monoclinic Ba2W3O10 (#12) by r²SCAN => D_calc 8.07 g/cm³, signed distance to the hull of all other phases (positive above) 53 meV/atom, crystal binding energy relative to isolated atoms 6.43 eV per atom, total DOS at the Fermi energy 0.04 per eV per atom
triclinic Ag2CrF8 (#2) by r²SCAN => D_calc 4.44 g/cm³, signed distance to the hull of all other phases (positive above) 25 meV/atom, crystal binding energy relative to isolated atoms 3.43 eV per atom
stibioclaudetite (SbAsO3) (#14) by r2SCAN+rVV10 => D_calc 5.12 g/cm³, signed distance to the hull of all other phases (positive above) -15 meV/atom, crystal binding energy relative to isolated atoms 4.27 eV per atom
pyrochlore Y2Mn2O7 by r²SCAN => D_calc 5.47 g/cm³, signed distance to the hull of all other phases (positive above) -76 meV/atom, crystal binding energy relative to isolated atoms 6.09 eV per atom
hexagonal AuGe (#194), spin-paired calculation by r2SCAN+rVV10 => D_calc 11.58 g/cm³, crystal binding energy relative to isolated atoms 3.81 eV per atom, total DOS at the Fermi energy 0.321 per eV per atom
hexagonal RuBe2 (#194) by r²SCAN => D_calc 6.97 g/cm³, signed distance to the hull of all other phases (positive above) 91 meV/atom, crystal binding energy relative to isolated atoms 4.97 eV per atom, total DOS at the Fermi energy 0.61 per eV per atom
trigonal BiSiTe3 (#162) by vdW-DF-cx => D_calc 6.32 g/cm³, signed distance to the hull of all other phases (positive above) -38 meV/atom
ν-dysprosium orthoborate by r²SCAN => D_calc 6.67 g/cm³, signed distance to the hull of all other phases (positive above) 23 meV/atom [experimental value: density 7.113 g/cm³ (χ-DyBO3 (triclinic), polymorph made under high pressure)]
hexagonal Ti4VGe3 (#182) by r²SCAN => D_calc 6.16 g/cm³, signed distance to the hull of all other phases (positive above) 6 meV/atom, crystal binding energy relative to isolated atoms 5.09 eV per atom, total DOS at the Fermi energy 0.55 per eV per atom
orthorhombic Dy4GaS2 (#63) by r²SCAN => D_calc 7.82 g/cm³, signed distance to the hull of all other phases (positive above) 5 meV/atom, total DOS at the Fermi energy 0.58 per eV per atom
orthorhombic CuSbS (#62) by r²SCAN => D_calc 5.36 g/cm³, signed distance to the hull of all other phases (positive above) 39 meV/atom, crystal binding energy relative to isolated atoms 3.33 eV per atom
Ti3W2O12 (Pbcn) by r²SCAN => D_calc 4.18 g/cm³, signed distance to the hull of all other phases (positive above) 106 meV/atom, crystal binding energy relative to isolated atoms 6.51 eV per atom